formula; symmetry; functional; result
tetragonal C5Fe2SbTi5; P4/mmm, tetragonal; DFT-PBEsol; formation energy -0.6 eV/atom
AlTi2N3; Immm; DFT-r2SCAN; volume 9 Å³/atom